| crystal | case | theory | remark | result |
|---|---|---|---|---|
| 5-layer stack of WSe2 in AbA CaC AcA CaC AcA stacking | anion positions in capital letters, lowest atomic plane first | DFT-LDA | not checked against measurements | ΔV (electrostatic potential averaged over atomic sites, layer 2 − layer 1, counted from the bottom) 76.5 mV; ΔV (electrostatic potential averaged over atomic sites, layer 3 − layer 2, counted from the bottom) 0.9 mV; ΔV (electrostatic potential averaged over atomic sites, layer 4 − layer 3, counted from the bottom) 0.1 mV; ΔV (electrostatic potential averaged over atomic sites, layer 5 − layer 4, counted from the bottom) -13.0 mV |
| interstitial chlorine in amorphous indium zinc oxide (In:Zn = 2:1) | site where it relaxes to chloride at q = -1, with a Cl–Zn bond of 2.21 Å and a Cl–In bond of 2.80 Å, Fermi level at the CBM, referenced to ½Cl₂ | HISS | a learned potential made the glass; not checked against measurements; one site in one model; includes a lasting rearrangement of the glass | formation energy in charge state -1 -1.09 eV |
| Pt(CH₃)₂(CO)₂* → Pt(CH₂)(CH₃)(CO)₂* + H* step on the Si-terminated PtSi(011) slab (axes b < a < c) | - | RPBE//rev-vdW-DF2 | this method puts whole depositions too far uphill | reaction energy at infinite separation of the adsorbed species -0.79 eV |
| bare W(110) | reaction Hf(OtBu)4 → Hf(OtBu)3* + OtBu* (Hf(OtBu)4 = tetrakis(tert-butoxo)hafnium) at a full inhibitor layer of butylphosphonic acid (bound by BuPO3H2 → PC4H10O3* + ½ H2; 5.4 per nm²), less one molecule per cell,, 1.48 nm² cell | r2SCAN+rVV10 | not checked against measurements; a surface atom is drawn up, over an unknown barrier; from a constrained structure, not a true saddle; the inhibitors move aside, over an unknown barrier; the reference layer relaxed to a lower form | transition-state energy referenced to the reactants at infinite separation 9.54 eV; reaction barrier from the adsorbed state 10.41 eV; change in transition-state energy on inhibition, inhibited minus uninhibited, most favourable site on each surface 12.45 eV |
| a-In–Ga–Zn–O with cation ratio In:Ga:Zn = 2:3:1 | O atom (neighbours Ga at 1.87 Å (which has 4 O), Ga at 1.88 Å (4 O), Zn at 2.03 Å (4 O); 2.4 Å from the defect) at interstitial H (charge 0; as H on metal; nearest metals Zn at 1.8 Å, Ga at 2.2 Å, In at 2.5 Å, Ga at 3.2 Å and Ga at 3.4 Å) | LAK on r2SCAN geometries | a learned potential made the glass; the structure isn't a minimum in HSE06; this form is never the stable one in HSE06 | s-projected atomic spin population (PAW sphere) 0.003 electrons; α minus β p-electron population in the atom's PAW sphere 0.045 electrons |
| the gas-phase dissociative electron attachment e⁻ + WO2Et2 → W(O)Et2 + O⁻ | - | r2SCAN-D4//ωB97X-D3(BJ) | not checked against measurements; a ground state's spin is unsure | reaction threshold energy from thermochemistry at 0 K 6.42 eV |
| gaseous AsH(tBu) | name: (tert-butyl)hydridoarsenic | ωB97M-V//ωB97X-D3(BJ) | - | energy of the rearranged cation relative to the cation at the neutral geometry -0.61 eV; change in anion energy upon geometry optimization from the neutral structure -0.04 eV |
| monoclinic Ga₂O₃ | Cl-Li pair (Cl_O–Li_Ga), lowest-energy structure taken separately for each charge | HSE06 hybrid DFT | not checked against measurements | relaxation volume of the defect with charge 0 9.2 Å^3 |
| aniline adsorbed on hydroxylated monoclinic HfO2(-111), with 2.3 terminal OH, 2.3 bridging OH and 2.3 H2O per nm² | 0.76 intact molecules per nm² | RPA+rSE@PBEsol//r2SCAN+rVV10 | not checked against measurements | adsorption energy E_ads (negative = exothermic) -1.33 eV |
| SF₆ adsorbed on H-terminated Si(100)-(2×1) with one H per dimer atom | 0.85 intact molecules per nm² | ωB97M-V//r2SCAN+rVV10 | not checked against measurements; at best metastable, as a reacted form is lower in r2SCAN+rVV10 | adsorption energy E_ads (negative = exothermic) -0.25 eV |
| gaseous SnMe3(dmae) | name: (2-dimethylaminoethoxo)trimethyltin | ωB97M-V//ωB97X-D3(BJ) | - | energy of the relaxed cation relative to the cation at the neutral geometry -1.19 eV |
| the gas-phase dissociative ionization e⁻ + SiCl3(NSi2H6) → SiCl2(NSi2H6)⁺ + Cl + 2 e⁻ | - | PBE0-D3(BJ)//ωB97X-D3(BJ) | not checked against measurements | reaction threshold energy from thermochemistry at 0 K 11.63 eV |
| pair of neutral C and Na atoms in vacuum | for the lowest state found, signed by the polarity of the sodium end | scalar-relativistic r2SCAN | - | dipole moment μ at an interatomic distance of 0.07 Å -0.62 D; dipole moment μ at an interatomic distance of 0.1 Å -1.04 D; dipole moment μ at an interatomic distance of 0.125 Å -1.33 D; dipole moment μ at an interatomic distance of 0.15 Å -1.56 D; dipole moment μ at an interatomic distance of 0.2 Å -1.84 D; dipole moment μ at an interatomic distance of 0.25 Å -2.72 D |
| splitting of an adsorbed N₂H₄ molecule into 2 NH₂ adspecies on Cu(111) | - | rev-vdW-DF2 | this method missed its lab check | barrier height from the adsorbed reactant to the transition state 0.82 eV; transition-state energy relative to the gas-phase reactant 0.02 eV |
| reaction CH₃N(CH₃)CHC(CH₃)O* → CH₃N(CH)CH₃* + CH₃CO* on Ni-terminated δ-Ni₂Si(100) (axes b < a < c) | - | RPBE//rev-vdW-DF2 | not checked against measurements | reaction energy at infinite separation of the adsorbed species 0.00 eV |
| gas-phase reaction Ga(NEt2) → Ga(NHEt) + C2H4 | - | PBE0-D3(BJ) | not checked against measurements; a lower saddle may have been missed | one-step enthalpy of the transition state relative to the reactants at 298 K 266.7 kJ/mol; single-step entropy of activation, ΔS‡, at 298 K and 1 bar 7 J/(mol K) |